Calculated properties

| Crystal | Symmetry | Case | Method | Remark | Result |
|---|---|---|---|---|---|
| V4ZnC2As | P-6m2 | - | r2SCAN+rVV10 | - | average DOS within approximately ±0.2 eV of the Fermi level 0.518 states/eV per atom |
| A15 V3Co | - | - | HISS | - | average volume per atom 11.9 Å³ per atom |
| TiMnFe2Ir2Al2 | Fmm2 | - | PBEsol | - | ρ 10.71 g/cm3; mean nearest-neighbour (NN) spacing 2.523 Å; lattice constant a 8.292 Å; b-axis lattice constant 8.293 Å; cell length c 11.78 Å |
| Ba2Sc3GaO8 | P3 | - | HISS | - | calculated energy gap 5.51 eV |
| C2H6N10S2 | P-1 | at 3 gigapascals | r2SCAN+D3(BJ) | - | average volume per atom 9.4 Å³ per atom |
| ScZrP2 | R-3m | - | PBEsol | - | average DOS within approximately ±0.4 eV of the Fermi level 0.355 states/eV per atom |
| Ca2ZrTiN4 | P4mm | - | M05-2X | - | calculated energy gap 4.84 eV |
| RhGa2O6 | Pnnm | - | r2SCAN | - | E_f -1.29 eV atom⁻¹ |
| Ta2MoOs | Fm-3m | +4.5% isotropic strain within the (111) plane | BEEF-vdW | - | average DOS within approximately ±0.2 eV of the Fermi level 0.250 states/eV per atom; average band velocity magnitude at E_F 4.546 10⁵ m/s; strain energy per atom 84.49 meV per atom; average in-plane stress (tensile positive) 17.42 GPa |
| Ta2CrTe6 | C2/m | - | optB86b-vdW | doubtful: it includes the strain energy of another functional's geometry | E_f -0.23 eV atom⁻¹ |
| CaAlCuS3 | Cmcm | - | MACE-MPA-0 (machine-learned potential) | - | lowest ω_opt(Γ) (< 0 if imaginary) -82.73 1/cm |
| PtPd2Au | P4/mmm | +3% biaxial strain parallel to (001), zero out-of-plane strain | rMS-RPBEl | - | average DOS within approximately ±0.2 eV of the Fermi level 1.532 states/eV per atom; average band velocity magnitude at E_F 2.566 10⁵ m/s; strain energy per atom 33.00 meV per atom; average in-plane stress (tensile positive) 10.50 GPa |
| LuSc5Se4O4 | P-1 | - | PBEsol | - | average volume per atom 16.6 Å³ per atom |
| RhGa2Al6 | P-62m | - | PBEsol | - | B_0 91 GPa |
| SnGe2C3Si2 | P1 | +1.2% isotropic strain within the (001) plane | HSE06 | - | lattice constant a 4.924 Å; b-axis lattice constant 4.935 Å; cell length c 5.806 Å; ρ 5.133 g/cm3; mean nearest-neighbour (NN) spacing 2.013 Å; distance from silicon to the closest atom in its first coordination shell 1.910 Å |
| ordered SnS0.2Te0.8 | R-3m | +1% isotropic strain within the (10-10) plane | PBEsol | - | average volume per atom 29.7 Å³ per atom |
| InAlO3 | Pm-3m | - | r2SCAN | - | ρ 6.394 g/cm3; mean nearest-neighbour (NN) spacing 1.985 Å; lattice constant a 3.667 Å; mean distance between the oxygen site and the 2 closest atoms 1.833 Å |
| LaInGeN2O2 | P3m1 | - | rSCAN | - | calculated energy gap 1.15 eV |
| TaNiSi | Pnma | - | PBEsol | - | average DOS within approximately ±0.4 eV of the Fermi level 0.560 states/eV per atom |
| Sb2SSeTe | C2/m | -3% biaxial strain parallel to (100), zero out-of-plane strain | r2SCAN+D3(BJ) | - | strain energy per atom 19.35 meV per atom; average in-plane stress (tensile positive) -3.875 GPa |
| Ca4Ni4Cd | C2/m | - | r2SCAN | - | ρ 4.456 g/cm3; mean nearest-neighbour (NN) spacing 2.610 Å; lattice constant a 10.30 Å; b-axis lattice constant 4.293 Å; cell length c 9.048 Å; interaxial angle β in the conventional cell 109.1 ° |
| Sr2MgCl6 | C2/m | - | r2SCAN+D3(BJ) | - | electron band mass 0.50 m₀ |
| CoNi2Ga | P4/mmm | -1% isotropic strain within the (001) plane | PBEsol | - | total magnetic moment per atom 0.45 μB/atom |
| CaScSn6 | P4/mmm | - | N12 | - | E_f -0.46 eV atom⁻¹ |